Calculated properties

With transition-state theory on ωB97M-V//r²SCAN+rVV10, we obtain for the reaction HfCl4 → HfCl3* + Cl* at a full inhibitor layer of HCOOH (bound by HCOOH + OH* → CHO2* + H2O; 6.7 per nm²), less one molecule per cell, on amorphous HfO$_2$ surface bearing 6.7 OH groups per nm² (1.19 nm² cell, gas at 10 Pa) (remark: not checked against measurements; from a constrained structure, not a true saddle; one patch of a glass that a learned potential made; other bonds change too; the product can fall back, so it assumes a further step that takes 1 s; with estimated vibrations) a log10(net TOF / s⁻¹) at 150 °C, without competing reactions of 4.0, a log10(net TOF / s⁻¹) at 250 °C, without competing reactions of 4.0 and a log10(net TOF / s⁻¹) at 350 °C, without competing reactions of 2.0.
Calculations on substitutional O at the Ni site 1.6 Å below the Ni/Si-terminated NiSi(010) surface (axes b < a < c, O relaxes off the site) with BEEF-vdW on rescaled rev-vdW-DF2 geometries (remark: the same calculation in rev-vdW-DF2 missed its lab check on pure metals) yield an E$_{sub}$ (O vs. H$_2$O(g) − H$_2$(g), Ni vs. FM solid Ni) of 0.30 eV and an E$_{seg}$ (vs. equivalent site 5.0 Å deep, negative when this site is preferred) of -2.11 eV.
With PBEsol, we obtain for site-exchange disorder in nickel disilicide (space group Fm$\bar{3}$m) (long-range order parameter 0.74, where 1 is ordered and 0 random) an rms displacement u$_{rms}$ of atoms from their lattice sites of 0.19 Å and a largest principal strain against the perfect crystal at equal volume (in any cell, uncertain by up to 2 points) of 1.6 %.
Calculations on [Hf(HPO$_4$)(H$_2$O)$_6$]²⁺ dissolved in water (dodecahedral, singlet, ligand bound by 2 phosphoryl O, protonated at phosphoryl O; ligand, in any protonation state: phosphate) with B3LYP-D4/C-PCM with 12 explicit outer waters yield a mean coordination bond length ⟨Hf–O(phosphoryl)⟩ of 2.188 Å, an average Hf–OH₂ bond length of 2.241 Å, a count of donated hydrogen bonds to outer-sphere water of 13 and a number of H-bonds accepted from outer-shell waters of 4.
With transition-state theory on HSE06-D3(BJ)//r²SCAN+rVV10 with a CCSD(T) cluster correction, we obtain for the etch step (*O)3SiH + HCl(g) → (*O)2SiHCl + *OH (HCl breaking the Si-O back bond) on α-cristobalite SiO2(101) with 4.9 Si-H per nm² (1.63 nm² cell) (remark: r2SCAN+rVV10 missed its lab check on barriers) a log10(r/s⁻¹) for barrier crossing per vacant site from the gas at 1 Torr and 25 °C of -20.4, a log10(r/s⁻¹) for barrier crossing per vacant site from the gas at 1 Torr and 250 °C of -10.7, a log10(r/s⁻¹) for barrier crossing per vacant site from the gas at 1 Torr and 600 °C of -5.4, a log10(k/s⁻¹) for barrier crossing from the adsorbed state at 25 °C of -14.8 and a log10(k/s⁻¹) for barrier crossing from the adsorbed state at 250 °C of -3.6.
Calculations on a substitutional Sb impurity at a lattice site 4.4 Å beneath the (110) surface of W with r²SCAN+rVV10 on rescaled rev-vdW-DF2 geometries (remark: the same calculation in rev-vdW-DF2 missed its lab check on pure metals) yield a substitutional impurity formation energy (μ_Sb set by gaseous SbH$_3$ minus 3/2 H$_2$, μ_W by bulk solid W) of 0.76 eV.
Calculations on O randomly substituted for N in ditungsten nitride (space group I4$_1$/amd) (3.1 per 100 lattice sites, or 9% of the N sites) with PBEsol yield a calculated density of 17.8 g/cc and a volumetric strain with respect to the ideal crystal with an equal number of sites (error bar of at least 0.5 percentage points) of 0.3 %.
With r²SCAN+rVV10, we obtain for HfO$_2$ with the monoclinic P21/c structure, Al acceptors on 12.5% of the cation sublattice, O-site vacancies (3.12%) providing charge compensation (clamped to the polar phase's (001) plane at 0% biaxial strain, in its own lowest orientation, one quasi-random Hf28Al4O62 cell) a theoretical density of 9.494 g/cc and an effective polar-mode frequency of 338 1/cm.
Calculations on the initial uptake of MoO2Cl2 after the inhibitor butylphosphonic acid (100 Pa; a layer with a one-molecule gap in each cell wherever it stays) on pair of bare Cu(111) and, as its reference, amorphous HfO$_2$ with 6.7 OH/nm² (precursor at 10 Pa) with transition-state theory on optB88-vdW//r²SCAN+rVV10 (no better than guessing on published processes) (remark: r2SCAN+rVV10 missed its lab check on sticking probabilities; first steps on ideal surfaces, not a film's selectivity; one patch of a glass that a learned potential made; the limits are for a further step that takes 1 s or no time; this approach missed its lab check on selectivity; uptake on Cu(111) is rough; uptake on HfO2 is rough) yield a lower bound on the uptake rate on Cu(111) relative to that on HfO$_2$ at 250 °C, as log10 of -9.4, a lower bound on the uptake rate on Cu(111) relative to that on HfO$_2$ at 400 °C, as log10 of -10.7, a lower bound on the uptake rate on Cu(111) relative to that on HfO$_2$ at 550 °C, as log10 of -11.2, a log10(uptake rate on Cu(111) / uptake rate on HfO$_2$) at 250 °C, upper limit of -2.7, a log10(uptake rate on Cu(111) / uptake rate on HfO$_2$) at 400 °C, upper limit of -1.9 and a log10(uptake rate on Cu(111) / uptake rate on HfO$_2$) at 550 °C, upper limit of -1.5.
With PBE0-D3(BJ)//ωB97X-D3(BJ), we obtain for gaseous Ge(OMe)3 (name: trimethoxogermanium) (remark: not checked against measurements) an IE_v of 8.18 eV, an adiabatic ionization energy of 7.12 eV, an EA_v of 1.45 eV, an AEA of 2.44 eV and an anion vertical detachment energy of 3.16 eV.
Calculations on gaseous [B(OEt)3]2 with PBE0-D3(BJ) yield a central-atom-to-ligand B-O distance of 1.364 Å, a q(B) of the central atom, IAO of 0.67 e, a QTAIM charge on the central B of 2.38 e and an intramolecular distance between the two central atoms of 3.353 Å.
Calculations on tricarbonyl(trimethylenemethane)ruthenium adsorbed on a full inhibitor layer of 2,2,6,6-tetramethyl-3,5-heptanedione (enol) (bound by Hthd → C11H19O2* + ½ H2; 1.9 per nm²) on clean Ru(0001) surface (1.57 nm² cell, gas at 10 Pa) with transition-state theory on r²SCAN+rVV10 (remark: not checked against measurements; the adsorbed precursor has a lower state, perhaps behind a barrier; with estimated vibrations) yield a log10 of the equilibrium fractional coverage by the intact molecule at 250 °C, ignoring reactions of -8.7.
Calculations on an O atom (bonded to 1 In, 1 Ga and 1 Zn; 3.82 Å from the defect) at interstitial H (charge +1; as a hydroxyl; nearest metals Zn at 2.3 Å, Zn at 2.6 Å, Zn at 2.6 Å, In at 2.7 Å and In at 2.8 Å) in amorphous In-Ga-Zn-O (In:Ga:Zn = 1:1:2) with LAK on r²SCAN geometries (remark: such values missed their lab check; a learned potential made the glass) yield a ¹⁷O quadrupolar coupling constant C_Q of 5.46 MHz.
With RPBE//r²SCAN+rVV10, we obtain for the etch step (*Ge)SiCl3 + *Ge-Cl → *Ge-*Ge + SiCl4(g) (SiCl4 leaving, with a neighbour's Cl; once the site has reacted with 2 Cl2; Ge in place of three of the site's Si neighbours) on (2×1) Si(100) with Cl on every dimer atom, one each (1.18 nm² cell) (remark: r2SCAN+rVV10 missed its lab check on barriers; includes the strain of a crowded layer) a forward activation energy of 0.02 eV.
With rev-vdW-DF2, we obtain for CCO adsorbed on Ir(111) precovered with 3.9 CO per nm² (1.03 nm² cell) (remark: this method missed its lab check on clean surfaces) a formation energy w.r.t. CH$_4$(g) + H$_2$O(g) + H$_2$(g) of 2.89 eV and an E$_{ads}$ − E$_{ads}$(clean surface), positive if weaker of 0.17 eV.
With optB88-vdW//r²SCAN+rVV10, we obtain for the reaction Mo(NMe2)4 → Mo(NMe2)3* + NMe2* (with further changes of bonds; Mo(NMe2)4 = tetrakis(dimethylamido)molybdenum) on wurtzite CoO(0001) with 5.7 bridging OH per nm² (a model of native cobalt oxide) (1.40 nm² cell) (remark: r2SCAN+rVV10 missed its lab check on barriers; an electron probably moves on adsorption; includes a rearrangement of the surface; this method nearly closes the oxide's gap) an activation barrier from the adsorbed state of 0.55 eV.
With PBEsol ΔSCF on HSE06 geometries, we obtain for an O atom (bonded to 2 Si at 1.61 to 1.62 Å with an angle of 117°; 2.5 Å into the amorphous SiO2 from the interface) in a stack of orthorhombic HfO2(100) on amorphous SiO2 (remark: atoms' shifts narrowly missed their lab check; one small model of the interface; includes this model's interface dipole) an O 1s core-electron binding-energy shift ΔE$_b$ against the site-averaged value inside orthorhombic HfO$_2$ of 1.50 eV, an initial-state part of the O 1s shift (relative to the mean line inside the orthorhombic HfO2) of 0.05 eV and a final-state (screening) part of the O 1s shift (relative to the mean line inside the orthorhombic HfO2) of 1.45 eV.
Calculations on monoclinic (P21/c) ZrO2 with In on 12.5% of the cation sites and compensating vacancies on 3.12% of the O sites (stress-free, one quasi-random Zr28In4O62 cell) with HSE06 (remark: not checked against measurements) yield a shortest edge length of the pseudo-cubic unit cell of 5.177 Å, a second-longest pseudocubic lattice parameter of 5.189 Å and a longest pseudocubic lattice constant of 5.340 Å.
With r²SCAN, we obtain for a Zn atom (bonded to 4 O; 2.23 Å from the defect) at an O vacancy holding one H (charge -1; as H on metal; the missing O was bonded to 2 In, 1 Ga and 1 Zn; nearest metals In at 1.6 Å, In at 2.0 Å, Zn at 2.2 Å, Ga at 3.3 Å and Ga at 3.4 Å) in InGaZnO$_4$ in the amorphous phase (remark: not checked against measurements; a learned potential made the glass; metals trap two of the electrons, and in HSE06 such forms are almost never as stable as charge +1; without the cell's charged background, about 0.2 eV higher per unit of positive charge; with the core hole its sign may differ) an initial-state Zn 1s core-level binding energy shift relative to the Zn average in the defect-free film of 0.05 eV and a defect-induced initial-state shift in the Zn 1s binding energy of the same atom of 0.27 eV.
With transition-state theory on r²SCAN+rVV10, we obtain for the reaction O-H* + O-TiCl3* → (O)2TiCl2* + HCl (later ligand exchange; following O-H* + TiCl4 → O-TiCl3* + HCl; the grafted Ti is bonded to one O and two OH of the surface) on α-Al$_2$O$_3$(0001), hydroxylated, 15.3 bridging OH groups/nm² (1.37 nm² cell) (remark: this method missed its lab check on barriers; the products lie above the transition state) a log10[k(100 °C)/s⁻¹] of -0.2, a log10[k(200 °C)/s⁻¹] of 2.6, a log10[k(300 °C)/s⁻¹] of 4.4 and a log10[k(400 °C)/s⁻¹] of 5.7.
With r²SCAN+rVV10, we obtain for HF adsorbed on Ge(100)-(2×1), with one H on each dimer atom (coverage 0.78 per nm², intact) a substrate deformation energy E$_{def}$,sub of 0.01 eV, an energy cost of distorting the adsorbate from its free geometry to its adsorbed geometry of 0.00 eV, an interaction term of the adsorption energy, with adsorbate and surface in their deformed geometries of -0.25 eV, a ΔE$_c$,nl on adsorption (nonlocal dispersion term) of -0.08 eV, a change in zero-point energy upon adsorption of 0.04 eV and a highest-frequency harmonic mode of the adsorbate of 3825 1/cm.
With r²SCAN+rVV10//rev-vdW-DF2, we obtain for the formation of H* and I* from HI* on the Si-terminated IrSi(011) slab (bulk lattice parameters b < a < c) (remark: not checked against measurements) a Δ$_r$E for separately adsorbed species of -1.63 eV.
Calculations on the point defect $\mathrm{P_{Al}}$ in wurtzite aluminium nitride (space group P6$_3$mc) (with the pure elements as reservoirs) with HSE06 (remark: not checked against measurements) yield a formation energy (E$_F$ = E$_g$/2) of 3.36 eV, a stable charge state q at midgap E$_F$ of 2 e, a ΔE$_f$(q = +2) with the Fermi energy at the VBM of -2.23 eV, a ΔE$_f$(q = 0) with the Fermi energy at the VBM of 5.77 eV, a ΔE$_f$(q = -2) with the Fermi energy at the VBM of 15.19 eV and a ΔE$_f$(q = -4) with the Fermi energy at the VBM of 26.25 eV.
With DD-PBE0 on r²SCAN+rVV10 geometries, we obtain for CaZrO$_3$ with the perovskite structure ((111) film at 0% biaxial strain, space group P21/c) (remark: not checked against measurements) a theoretical band gap of 6.00 eV.
Calculations on an isolated neutral I–Ir atom pair (lowest electronic state found, spin-unrestricted) with scalar-relativistic Hartree-Fock (remark: unlike r2SCAN's) yield a net number of unpaired spins at a separation of 1.2 Å of 0.00.
With LAK + Boltzmann transport with a constant mean free path, we obtain for NiHf$_2$P (space group P2$_1$/m) (r2SCAN structure, axes b < a < c) (remark: the same calculation in r2SCAN missed its lab check; so anisotropic that a polycrystal's value can lie far from the mean) an apparent carrier density 1/(e·abs(⟨R$_H$⟩)) at 295 K of 1.46 ×10²² cm⁻³ and a carrier Hall mobility normalised to a mean free path of 1 nm at 295 K of 2.12 cm² V⁻¹ s⁻¹.
Calculations on the polar dissociation of an isolated RuO$_2$Br$_2$ molecule to RuOBr$_2$⁺ and O⁻ by electron impact with CCSD(T)//ωB97X-D3(BJ) (remark: not checked against measurements; some of this molecule's thresholds have a large triples correction) yield a reaction threshold energy from thermochemistry at 0 K of 12.03 eV.
Calculations on the etch reaction NiCl2(s) + HCOOH(g) → NiCl(HCOO)(g) + HCl(g) of NiCl$_2$ (bulk) (space group R-3m) with HSE06-D3(BJ)//r²SCAN+rVV10 (remark: only r2SCAN+rVV10 has a lab check's verdict) yield an energy of the overall reaction per atom removed of 2.82 eV.
Calculations on the reaction Mo(CH3C(CH2)(CH3)N)((CH3)3CN)* → Mo((CH3)3CN)* + CH3C(CH2)(CH3)N* on Si-terminated hexagonal MoSi2(10-11) with rev-vdW-DF2 (remark: the saddle has no imaginary mode on a rigid slab) yield a Mo-N bond length in the transition state (breaking bond) of 3.40 Å, a net Bader charge of the adsorbate at the transition state of -2.68 e and a ΔZPE‡ (forward) of -0.04 eV.
Calculations on a Zn atom (bonded to 4 O and 1 H; to 4 O without the defect; 2.19 Å from the defect) at an O vacancy holding two H (charge +2; as one H on metal and a hydroxyl; the missing O was bonded to 2 In, 1 Ga and 1 Zn; nearest metals Ga at 1.9 Å, Zn at 2.4 Å, In at 2.7 Å, In at 3.0 Å and In at 3.7 Å) in amorphous In-Ga-Zn-O (In:Ga:Zn = 3:2:1) with HSE06 on r²SCAN geometries (remark: such values missed their lab check; a learned potential made the glass) yield a C_Q(⁶⁷Zn) of 32.6 MHz.
Calculations on Ta(CO)$_2$* dissociation to Ta(CO)* + CO* on TaSi$_2$(10$\bar{1}$2)-Si with RPBE//rev-vdW-DF2 (remark: the barrier may be too low, as DFT didn't follow the whole path) yield a reaction barrier measured from the adsorbed reactant of 0.62 eV.
Calculations on a-In-Ga-Zn-O (In:Ga:Zn = 1:4:1) containing an H_i defect (charge -1, as a hydroxyl whose O is bonded to Ga at 1.93 Å, Zn at 1.99 Å, In at 2.45 Å, with the next O 1.68 Å from H) with r²SCAN (remark: a learned potential made the glass; this method's wavenumbers just missed their lab check) yield a harmonic O–H stretch wavenumber of 3057 1/cm, an O-H bond length of 0.999 Å and a Bader atomic charge of H of 0.62 e.